Simulation summary

transition-state theory on optB88-vdW//r2SCAN+rVV10 predicts that the reaction [C6H4N3]* + Ru(EtCp)2 → EtCp* + [C6H4N3]Ru(EtCp)* (Ru(EtCp)2 = bis(ethylcyclopentadienyl)ruthenium) at a full inhibitor layer of benzotriazole (bound by benzotriazole → C6H4N3* + ½ H2; 4.7 per nm²) on bare Cu(111) (1.48 nm² cell, gas at 10 Pa) (remark: not checked against measurements; a surface atom is drawn up, over an unknown barrier; from a constrained structure, not a true saddle; the final products' energy is unknown; with estimated vibrations) has a log10(r_net / s⁻¹) per site at 150 °C, competing reactions neglected of -63.8, a log10(r_net / s⁻¹) per site at 250 °C, competing reactions neglected of -51.8 and a log10(r_net / s⁻¹) per site at 350 °C, competing reactions neglected of -43.5.

transition-state theory on optB88-vdW//r2SCAN+rVV10 gives the reaction O-H* + Mo(NtBu)2(NMe2)2 → O-Mo(NtBu)2(NMe2)* + HNMe2 (Mo(NtBu)2(NMe2)2 = bis(tert-butylimido)bis(dimethylamido)molybdenum) at a full inhibitor layer of acetic acid (bound by AcOH + OH* → C2H3O2* + H2O; 3.4 per nm²), less one molecule per cell, on non-crystalline SiO2 with 4.1 surface OH groups per square nanometer (in-plane cell area 1.45 nm², pressure of the gas 10 Pa) (remark: not checked against measurements; an unconfirmed saddle; one patch of a glass that a learned potential made; the separated products may be too high; the slab has a lower form; with estimated vibrations) a log10(r_net / s⁻¹) per site at 150 °C, competing reactions neglected of 4.2, a log10(r_net / s⁻¹) per site at 250 °C, competing reactions neglected of 4.1 and a log10(r_net / s⁻¹) per site at 350 °C, competing reactions neglected of 4.1.

transition-state theory on rev-vdW-DF2//r2SCAN+rVV10 predicts that the reaction [C2H5O]* + Ru(EtCp)2 → EtCp* + [C2H5O]Ru(EtCp) (Ru(EtCp)2 = bis(ethylcyclopentadienyl)ruthenium) at a full inhibitor layer of ethanol (bound by EtOH → C2H5O* + ½ H2; 5.4 per nm²) on bare (0001) face of cobalt (in-plane cell area 1.47 nm², pressure of the gas 10 Pa) (remark: not checked against measurements; a higher saddle may lie on the way; an inhibitor lifts off the surface, over an unknown barrier; an unconfirmed saddle; with estimated vibrations) has a log10(r_net / s⁻¹) per site at 150 °C, competing reactions neglected of -34.4, a log10(r_net / s⁻¹) per site at 250 °C, competing reactions neglected of -28.1 and a log10(r_net / s⁻¹) per site at 350 °C, competing reactions neglected of -23.8.

transition-state theory on rev-vdW-DF2//r2SCAN+rVV10 gives the reaction AlMe3 → AlMe2* + Me* (AlMe3 = trimethylaluminium) at a full inhibitor layer of aniline (bound by aniline → C6H6N* + ½ H2; 1.9 per nm²), less one molecule per cell, on bare Ru(0001) (1.57 nm² cell, gas at 10 Pa) (remark: not checked against measurements; other bonds change too; with estimated vibrations) a log10(r_net / s⁻¹) per site at 150 °C, competing reactions neglected of 4.5, a log10(r_net / s⁻¹) per site at 250 °C, competing reactions neglected of 4.4 and a log10(r_net / s⁻¹) per site at 350 °C, competing reactions neglected of 4.4.

transition-state theory on optB88-vdW//r2SCAN+rVV10 predicts that the reaction O-H* + HfCp2Cl2 → O-Hf(C5H5)Cl2* + CpH (HfCp2Cl2 = dichlorobis(cyclopentadienyl)hafnium) on non-crystalline HfO2 with 6.7 surface OH groups per square nanometer (in-plane cell area 1.19 nm², pressure of the gas 10 Pa) (remark: r2SCAN+rVV10 missed its lab check on sticking probabilities; one patch of a glass that a learned potential made; with estimated vibrations) has a log10(r_net / s⁻¹) per site at 150 °C, competing reactions neglected of 2.3, a log10(r_net / s⁻¹) per site at 250 °C, competing reactions neglected of 3.6, a log10(r_net / s⁻¹) per site at 350 °C, competing reactions neglected of 3.0 and a log10(r_net / s⁻¹) per site at 450 °C, competing reactions neglected of 2.3.

transition-state theory on HSE06-D3(BJ)//r2SCAN+rVV10 predicts that the reaction N-H* + Hf(NO3)4 → N-Hf(NO3)3* + HNO3 at a full inhibitor layer of acetylacetone (enol) (bound by Hacac + NH2* → C5H7O2* + NH3; 3.4 per nm²) on amorphous Si3N4 with 4.3 NH2 and 4.3 NH per nm² (1.16 nm² cell, gas at 10 Pa) (remark: not checked against measurements; from a constrained structure, not a true saddle; its edge-sharing tetrahedra may be unusually reactive; one patch of a glass that a learned potential made; the final products' energy is unknown; the slab has a lower form; with estimated vibrations) has a log10(r_net / s⁻¹) per site at 150 °C, competing reactions neglected of -52.1, a log10(r_net / s⁻¹) per site at 250 °C, competing reactions neglected of -42.3 and a log10(r_net / s⁻¹) per site at 350 °C, competing reactions neglected of -36.1.

transition-state theory on r2SCAN+rVV10 gives the reaction Mo(PhEt)2 → Mo(PhEt)* + PhEt* (Mo(PhEt)2 = bis(ethylbenzene)molybdenum) on clean TiN(100) (in-plane cell area 1.16 nm², pressure of the gas 10 Pa) (remark: this method missed its lab check on sticking probabilities; a by-product's leaving isn't counted; a structure isn't fully relaxed; crowded by its periodic images; from a constrained structure, not a true saddle; with estimated vibrations) a log10(r_net / s⁻¹) per site at 150 °C, competing reactions neglected of -1.5, a log10(r_net / s⁻¹) per site at 250 °C, competing reactions neglected of -1.2, a log10(r_net / s⁻¹) per site at 350 °C, competing reactions neglected of -1.3 and a log10(r_net / s⁻¹) per site at 450 °C, competing reactions neglected of -1.3.

transition-state theory on optB88-vdW//r2SCAN+rVV10 gives the reaction butanal → butanal* (bound by its C and its O) on non-crystalline Al2O3 with 7.2 surface OH groups per square nanometer (in-plane cell area 1.11 nm², pressure of the gas 10 Pa) (remark: r2SCAN+rVV10 missed its lab check on sticking probabilities; includes a surface proton's move; one patch of a glass that a learned potential made; the product can fall back, so it assumes a further step that takes 1 s; the product is barely a minimum; the slab has a lower form; with estimated vibrations) a log10(r_net / s⁻¹) per site at 150 °C, competing reactions neglected of -9.3, a log10(r_net / s⁻¹) per site at 250 °C, competing reactions neglected of -10.3, a log10(r_net / s⁻¹) per site at 350 °C, competing reactions neglected of -11.0 and a log10(r_net / s⁻¹) per site at 450 °C, competing reactions neglected of -11.5.

transition-state theory on rev-vdW-DF2//r2SCAN+rVV10 gives the reaction MoCl5 → MoCl4* + Cl* at a full inhibitor layer of diethyl disulfide (bound by Et2S2 → 2 C2H5S*; 2.7 per nm²), less one molecule per cell, on bare W(110) (1.48 nm² cell, gas at 10 Pa) (remark: not checked against measurements; from a constrained structure, not a true saddle; the inhibitors move aside, over an unknown barrier; the product can fall back, so it assumes a further step that takes 1 s; with estimated vibrations) a log10(r_net / s⁻¹) per site at 250 °C, competing reactions neglected of -4.1, a log10(r_net / s⁻¹) per site at 400 °C, competing reactions neglected of -3.0 and a log10(r_net / s⁻¹) per site at 550 °C, competing reactions neglected of -2.3.

transition-state theory on rev-vdW-DF2//r2SCAN+rVV10 gives the reaction MoCl5 → MoCl4* + Cl* on amorphous WO3 with 4.1 OH per nm² (a model of tungsten's native oxide) (1.46 nm² cell, gas at 10 Pa) (remark: this method missed its lab check on sticking probabilities; one patch of a glass that a learned potential made; the product can fall back, so it assumes a further step that takes 1 s; the saddle may be that of another motion; with estimated vibrations) a log10(r_net / s⁻¹) per site at 150 °C, competing reactions neglected of -3.9, a log10(r_net / s⁻¹) per site at 250 °C, competing reactions neglected of -5.7, a log10(r_net / s⁻¹) per site at 350 °C, competing reactions neglected of -7.0 and a log10(r_net / s⁻¹) per site at 450 °C, competing reactions neglected of -7.9.

transition-state theory on r2SCAN+rVV10 gives the reaction Si-H* + BuSH → Si-SBu* + H2 (BuSH = butanethiol) on Si(110) surface with each topmost Si atom capped by one hydrogen atom (in-plane cell area 1.25 nm², pressure of the gas 10 Pa) (remark: this method missed its lab check on sticking probabilities; with estimated vibrations) a log10(r_net / s⁻¹) per site at 150 °C, competing reactions neglected of -17.0, a log10(r_net / s⁻¹) per site at 250 °C, competing reactions neglected of -13.9, a log10(r_net / s⁻¹) per site at 350 °C, competing reactions neglected of -11.7 and a log10(r_net / s⁻¹) per site at 450 °C, competing reactions neglected of -10.1.

transition-state theory on r2SCAN+rVV10 gives the reaction Hf(NMe2)4 → Hf(NMe2)3* + NMe2* (Hf(NMe2)4 = tetrakis(dimethylamido)hafnium) on bare (110) face of molybdenum (in-plane cell area 1.12 nm², pressure of the gas 10 Pa) (remark: this method missed its lab check on sticking probabilities; a higher saddle may lie on the way; the product can fall back, so it assumes a further step that takes 1 s; with estimated vibrations) a log10(r_net / s⁻¹) per site at 150 °C, competing reactions neglected of 2.8, a log10(r_net / s⁻¹) per site at 250 °C, competing reactions neglected of 2.3, a log10(r_net / s⁻¹) per site at 350 °C, competing reactions neglected of 2.0 and a log10(r_net / s⁻¹) per site at 450 °C, competing reactions neglected of 1.7.

transition-state theory on optB88-vdW//r2SCAN+rVV10 predicts that the reaction O-H* + RuCp2 → O-Ru(C5H5)* + CpH (RuCp2 = bis(cyclopentadienyl)ruthenium) on non-crystalline TiO2 with 4.1 surface OH groups per square nanometer (in-plane cell area 1.46 nm², pressure of the gas 10 Pa) (remark: r2SCAN+rVV10 missed its lab check on sticking probabilities; one patch of a glass that a learned potential made) has a log10(r_net / s⁻¹) per site at 150 °C, competing reactions neglected of -5.7, a log10(r_net / s⁻¹) per site at 250 °C, competing reactions neglected of -4.2, a log10(r_net / s⁻¹) per site at 350 °C, competing reactions neglected of -3.6 and a log10(r_net / s⁻¹) per site at 450 °C, competing reactions neglected of -3.2.

transition-state theory on HSE06-D3(BJ)//r2SCAN+rVV10 predicts that the reaction Ge-H* + Ru(tmm)(CO)3 → Ge-Ru(CO)3(tmm·H)* (Ru(tmm)(CO)3 = tricarbonyl(trimethylenemethane)ruthenium) on Si0.5Ge0.5(100)-(2×1), with one H on each dimer atom (1.22 nm² cell, gas at 10 Pa) (remark: r2SCAN+rVV10 missed its lab check on sticking probabilities; from a constrained structure, not a true saddle; one random arrangement of the alloy; with estimated vibrations) has a log10(r_net / s⁻¹) per site at 150 °C, competing reactions neglected of -12.6, a log10(r_net / s⁻¹) per site at 250 °C, competing reactions neglected of -10.4, a log10(r_net / s⁻¹) per site at 350 °C, competing reactions neglected of -8.8 and a log10(r_net / s⁻¹) per site at 450 °C, competing reactions neglected of -7.6.

transition-state theory on optB88-vdW//r2SCAN+rVV10 gives the reaction aniline → C6H6N* + H* (by C-H scission) on bare (111) face of platinum (in-plane cell area 1.07 nm², pressure of the gas 10 Pa) (remark: r2SCAN+rVV10 missed its lab check on sticking probabilities; assumes that the H is carried off; its electronic state is in doubt; with estimated vibrations) a log10(r_net / s⁻¹) per site at 150 °C, competing reactions neglected of -4.1, a log10(r_net / s⁻¹) per site at 250 °C, competing reactions neglected of -0.9, a log10(r_net / s⁻¹) per site at 350 °C, competing reactions neglected of 1.1 and a log10(r_net / s⁻¹) per site at 450 °C, competing reactions neglected of 1.1.

transition-state theory on HSE06-D3(BJ)//r2SCAN+rVV10 gives the reaction BuPO3H2 → PC4H10O3* + H* (BuPO3H2 = butylphosphonic acid) on non-crystalline Ta2O5 with 4.7 surface OH groups per square nanometer (in-plane cell area 1.27 nm², pressure of the gas 10 Pa) (remark: r2SCAN+rVV10 missed its lab check on sticking probabilities; a higher saddle may lie on the way; no saddle was found; one patch of a glass that a learned potential made; the product can fall back, so it assumes a further step that takes 1 s; the slab has a lower form) a log10(r_net / s⁻¹) per site at 150 °C, competing reactions neglected of 4.3, a log10(r_net / s⁻¹) per site at 250 °C, competing reactions neglected of 4.3, a log10(r_net / s⁻¹) per site at 350 °C, competing reactions neglected of 4.1 and a log10(r_net / s⁻¹) per site at 450 °C, competing reactions neglected of 1.8.

transition-state theory on HSE06-D3(BJ)//r2SCAN+rVV10 gives the reaction Ru(cymene)(chd) → Ru(cymene)* + chd (Ru(cymene)(chd) = (1,3-cyclohexadiene)(p-cymene)ruthenium) on AlN(0001) with 0.75 ML NH2 + 0.25 ML NH3 on the surface Al atoms (in-plane cell area 1.00 nm², pressure of the gas 10 Pa) (remark: r2SCAN+rVV10 missed its lab check on sticking probabilities; a lower path may exist; an upper limit; crowded by its periodic images; from a constrained structure, not a true saddle; its electronic state is in doubt; the polar slab has an unscreened field; with estimated vibrations) a log10(r_net / s⁻¹) per site at 150 °C, competing reactions neglected of -28.1, a log10(r_net / s⁻¹) per site at 250 °C, competing reactions neglected of -23.1, a log10(r_net / s⁻¹) per site at 350 °C, competing reactions neglected of -19.7 and a log10(r_net / s⁻¹) per site at 450 °C, competing reactions neglected of -17.3.

transition-state theory on HSE06-D3(BJ)//r2SCAN+rVV10 gives the reaction Ru(EtCp)* + H2 → RuH* + EtCpH on hydroxylated monoclinic ZrO2(-111), with 4.5 bridging OH per nm², carrying the product of O-H* + Ru(EtCp)2 → O-Ru(EtCp)* + EtCpH (in-plane cell area 1.33 nm², pressure of the gas 10 Pa) (remark: not checked against measurements; a lower path may exist; the precursor's own reaction is doubtful; the product can fall back, so it assumes a further step that takes 1 s) a log10(r_net / s⁻¹) per site at 150 °C, competing reactions neglected of -12.5, a log10(r_net / s⁻¹) per site at 250 °C, competing reactions neglected of -10.5, a log10(r_net / s⁻¹) per site at 350 °C, competing reactions neglected of -10.5 and a log10(r_net / s⁻¹) per site at 450 °C, competing reactions neglected of -10.3.

transition-state theory on rev-vdW-DF2//r2SCAN+rVV10 predicts that the reaction Ru(EtCp)2 → C14H17Ru* + H* (by C-H scission; Ru(EtCp)2 = bis(ethylcyclopentadienyl)ruthenium) at a full inhibitor layer of acetic acid (bound by AcOH + OH* → C2H3O2* + H2O; 5.6 per nm²) on Cu native-oxide surrogate, Cu2O(100) with 5.6 bridging OH per square nanometer (in-plane cell area 1.43 nm², pressure of the gas 10 Pa) (remark: not checked against measurements; a higher saddle may lie on the way; other bonds change too; the product can fall back, so it assumes a further step that takes 1 s; with estimated vibrations) has a log10(r_net / s⁻¹) per site at 150 °C, competing reactions neglected of -35.8, a log10(r_net / s⁻¹) per site at 250 °C, competing reactions neglected of -31.6 and a log10(r_net / s⁻¹) per site at 350 °C, competing reactions neglected of -28.7.

transition-state theory on rev-vdW-DF2//r2SCAN+rVV10 predicts that the reaction O-H* + MoF6 → O-MoF5* + HF on 4H-SiC(0001) surface with one OH group bonded to each topmost Si (in-plane cell area 0.98 nm², pressure of the gas 10 Pa) (remark: this method missed its lab check on sticking probabilities; a higher saddle may lie on the way; an electron probably moves on adsorption; on the hexagonally stacked one of this polytype's two terraces) has a log10(r_net / s⁻¹) per site at 150 °C, competing reactions neglected of -3.0, a log10(r_net / s⁻¹) per site at 250 °C, competing reactions neglected of -2.6, a log10(r_net / s⁻¹) per site at 350 °C, competing reactions neglected of -2.3 and a log10(r_net / s⁻¹) per site at 450 °C, competing reactions neglected of -2.1.